{"formula": "TiN(100) slab, initially bare, with Cl surface coverage of 5.6 atoms per square nanometre", "case": "reaction HCl(g) → Cl(surface) + 1/2 H2(g), 0.71 nm² slab cell", "xc": "rev-vdW-DF2//r2SCAN+rVV10", "remark": "not checked against measurements", "mean reaction energy between zero coverage and this coverage [eV]": -1.44}
{"formula": "HBr-dosed m-HfO2(-111), initially clean, at an uptake of 1.5 HBr nm⁻²", "case": "reaction HBr(g) → HBr(surface, split or whole), 1.31 nm² slab cell", "xc": "HSE06//r2SCAN+rVV10", "remark": "not checked against measurements", "mean reaction energy between zero coverage and this coverage [eV]": -1.90, "average reaction energy from 0.8 per nm² to this coverage [eV]": -1.88}
{"formula": "Si0.5Ge0.5(100)-(2×1) with one H per dimer atom, after Br substitution of 0.8 H per nm²", "case": "reaction H(surface) + 1/2 Br2(g) → Br(surface) + 1/2 H2(g), 1.23 nm² slab cell", "xc": "HSE06//r2SCAN+rVV10", "remark": "r2SCAN+rVV10 missed its lab check on metals; one random arrangement of the alloy", "mean reaction energy between zero coverage and this coverage [eV]": -1.27}
{"formula": "initially unpassivated nickel (100) surface with sulfur adsorbed to an areal density of 4.2 atoms/nm²", "case": "reaction H2S(g) → S(surface) + H2(g), 0.96 nm² slab cell", "xc": "r2SCAN+rVV10", "remark": "this method missed its lab check", "mean reaction energy between zero coverage and this coverage [eV]": -2.95}
{"formula": "initially unpassivated copper (100) surface with iodine adsorbed to an areal density of 3.9 atoms/nm²", "case": "reaction I(g) → I(surface), 1.01 nm² slab cell", "xc": "RPBE//r2SCAN+rVV10", "remark": "r2SCAN+rVV10 missed its lab check", "mean reaction energy between zero coverage and this coverage [eV]": -2.41}
{"formula": "initially bare Si(100), with buckled dimers (p(2×2)), after adsorbing 6.8 Br per nm²", "case": "reaction 1/2 Br2(g) → Br(surface), 1.18 nm² cell", "xc": "r2SCAN+rVV10", "remark": "this method missed its lab check on metals", "mean reaction energy between zero coverage and this coverage [eV]": -2.46, "average reaction energy from 5.1 per nm² to this coverage [eV]": -2.45}
{"formula": "SiO2(0001) α-quartz slab, initially clean with siloxane termination, following replacement of oxygen by chlorine (2.8 O nm⁻², 2 Cl for each)", "case": "reaction O(surface) + 2 HCl(g) → 2 Cl(surface) + H2O(g), 1.44 nm² slab cell", "xc": "rev-vdW-DF2//r2SCAN+rVV10", "remark": "not checked against measurements; a rebuilt layer, which a real surface needn't reach", "mean reaction energy between zero coverage and this coverage [eV]": 0.14, "average reaction energy from 1.4 per nm² to this coverage [eV]": 0.14}
{"formula": "structurally rearranged OH-functionalized amorphous Ta2O5 that has adsorbed 3.1 HF molecules per square nanometer", "case": "reaction HF(g) → HF(surface, split or whole), 1.27 nm² slab cell", "xc": "RPBE//r2SCAN+rVV10", "remark": "not checked against measurements; one patch of a glass that a learned potential made", "mean reaction energy between zero coverage and this coverage [eV]": -1.03, "average reaction energy from 1.6 per nm² to this coverage [eV]": -1.03}
{"formula": "initially bare Ir(111), after adsorbing 1.3 F per nm²", "case": "reaction HF(g) → F(surface) + 1/2 H2(g), 0.76 nm² cell", "xc": "rev-vdW-DF2//r2SCAN+rVV10", "remark": "r2SCAN+rVV10 missed its lab check", "mean reaction energy between zero coverage and this coverage [eV]": 0.26}
{"formula": "monolayer MoS2 with 11.5 S atoms per nm² each replaced by 2 O", "case": "reaction S(surface) + O2(g) → 2 O(surface) + 1/2 S2(g), 1.40 nm² slab cell", "xc": "HSE06//r2SCAN+rVV10", "remark": "not checked against measurements; a rebuilt layer, which a real surface needn't reach", "mean reaction energy between zero coverage and this coverage [eV]": -1.43}
{"formula": "initially unpassivated silver (111) surface with chlorine adsorbed to an areal density of 13.9 atoms/nm²", "case": "reaction HCl(g) → Cl(surface) + 1/2 H2(g), 0.86 nm² slab cell", "xc": "r2SCAN+rVV10", "remark": "this method missed its lab check; a rebuilt layer, which a real surface needn't reach", "mean reaction energy between zero coverage and this coverage [eV]": -0.56}
{"formula": "initially unpassivated aluminum (111) surface with hydrogen adsorbed to an areal density of 4.8 atoms/nm²", "case": "reaction 1/2 H2(g) → H(surface), 0.83 nm² slab cell", "xc": "r2SCAN+rVV10", "remark": "this method missed its lab check; a rebuilt layer, which a real surface needn't reach", "mean reaction energy between zero coverage and this coverage [eV]": 0.16, "average reaction energy from 3.6 per nm² to this coverage [eV]": -0.05}
{"formula": "restructured hexagonal La2O3(0001) surface, hydroxylated with OH groups, onto which 3.3 HF per nm² have been adsorbed", "case": "reaction HF(g) → HF(surface, split or whole), 1.20 nm² slab cell", "xc": "RPBE//r2SCAN+rVV10", "remark": "not checked against measurements; a rebuilt layer, which a real surface needn't reach", "mean reaction energy between zero coverage and this coverage [eV]": -1.50, "average reaction energy from 1.7 per nm² to this coverage [eV]": -1.64}
{"formula": "RuAl(110) slab, initially bare, with I surface coverage of 4.0 atoms per square nanometre", "case": "reaction HI(g) → I(surface) + 1/2 H2(g), 1.00 nm² slab cell", "xc": "r2SCAN+rVV10", "remark": "this method missed its lab check; r2SCAN+rVV10's magnetism here may be an artefact", "mean reaction energy between zero coverage and this coverage [eV]": -2.32}
{"formula": "β-Si3N4(0001) (6.0 NH2 nm⁻², 6.0 NH nm⁻²) covered with 2.7 nm⁻² of adsorbed HCl", "case": "reaction HCl(g) → HCl(surface, split or whole), 1.50 nm² slab cell", "xc": "HSE06//r2SCAN+rVV10", "remark": "not checked against measurements", "mean reaction energy between zero coverage and this coverage [eV]": -1.02, "average reaction energy from 1.3 per nm² to this coverage [eV]": -1.14}
{"formula": "initially unpassivated tungsten (110) surface with chlorine adsorbed to an areal density of 14.2 atoms/nm²", "case": "reaction Cl(g) → Cl(surface), 0.85 nm² slab cell", "xc": "RPBE//r2SCAN+rVV10", "remark": "r2SCAN+rVV10 missed its lab check; a rebuilt layer, which a real surface needn't reach", "mean reaction energy between zero coverage and this coverage [eV]": -2.84}
{"formula": "initially clean amorphous InGaZnO4 with 15.5 adsorbed H atoms per nm²", "case": "reaction 1/2 H2(g) → H(surface), 1.16 nm² slab cell", "xc": "HSE06//r2SCAN+rVV10", "remark": "not checked against measurements; a rebuilt layer, which a real surface needn't reach; electrons probably enter the slab's conduction band, so it's sensitive to the cell and method; one patch of a glass that a learned potential made", "mean reaction energy between zero coverage and this coverage [eV]": -0.30, "average reaction energy from 12.0 per nm² to this coverage [eV]": 0.03}
{"formula": "initially bare monoclinic ZrO2 (-111) surface after exchanging 5.3 O nm⁻² for 2 F apiece", "case": "reaction O(surface) + F2(g) → 2 F(surface) + 1/2 O2(g), 1.33 nm² slab cell", "xc": "r2SCAN+rVV10", "remark": "not checked against measurements", "mean reaction energy between zero coverage and this coverage [eV]": -5.20}
{"formula": "rearranged OH-terminated amorphous Al2O3 with 1.8 OH/nm² replaced by Cl", "case": "reaction OH(surface) + 1/2 Cl2(g) → Cl(surface) + 1/2 O2(g) + 1/2 H2(g), 1.11 nm² slab cell", "xc": "HSE06//r2SCAN+rVV10", "remark": "not checked against measurements; a rebuilt layer, which a real surface needn't reach; one patch of a glass that a learned potential made", "mean reaction energy between zero coverage and this coverage [eV]": 1.30}
{"formula": "Ge(100)-p(2×2) + 3.1 O/nm², adsorbed on the bare buckled-dimer surface", "case": "reaction O(g) → O(surface), 1.28 nm² slab cell", "xc": "rev-vdW-DF2//r2SCAN+rVV10", "remark": "r2SCAN+rVV10 missed its lab check on metals; a rebuilt layer, which a real surface needn't reach", "mean reaction energy between zero coverage and this coverage [eV]": -5.70}
{"formula": "initially unpassivated platinum (111) surface with iodine adsorbed to an areal density of 5.0 atoms/nm²", "case": "reaction 1/2 I2(g) → I(surface), 0.80 nm² slab cell", "xc": "r2SCAN+rVV10", "remark": "this method missed its lab check; r2SCAN+rVV10's magnetism here may be an artefact", "mean reaction energy between zero coverage and this coverage [eV]": -1.88, "average reaction energy from 3.7 per nm² to this coverage [eV]": -1.73}
{"formula": "GaAs(110) slab, initially bare, with Cl surface coverage of 5.9 atoms per square nanometre", "case": "reaction HCl(g) → Cl(surface) + 1/2 H2(g), 1.35 nm² slab cell", "xc": "rev-vdW-DF2//r2SCAN+rVV10", "remark": "r2SCAN+rVV10 missed its lab check on metals; a rebuilt layer, which a real surface needn't reach", "mean reaction energy between zero coverage and this coverage [eV]": -0.97}
{"formula": "GaN(0001), with OH on three in four of the top Ga atoms and H2O on the rest, after adsorbing 1.0 HCl per nm²", "case": "reaction HCl(g) → HCl(surface, split or whole), 1.05 nm² cell", "xc": "r2SCAN+rVV10", "remark": "not checked against measurements; the polar slab has an unscreened field; the starting surface has a lower form", "mean reaction energy between zero coverage and this coverage [eV]": -1.46}
{"formula": "initially unpassivated molybdenum (100) surface with chlorine adsorbed to an areal density of 5.1 atoms/nm²", "case": "reaction 1/2 Cl2(g) → Cl(surface), 0.79 nm² slab cell", "xc": "RPBE//r2SCAN+rVV10", "remark": "r2SCAN+rVV10 missed its lab check; a rebuilt layer, which a real surface needn't reach; r2SCAN+rVV10's magnetism here may be an artefact", "mean reaction energy between zero coverage and this coverage [eV]": -2.84, "average reaction energy from 2.5 per nm² to this coverage [eV]": -2.81}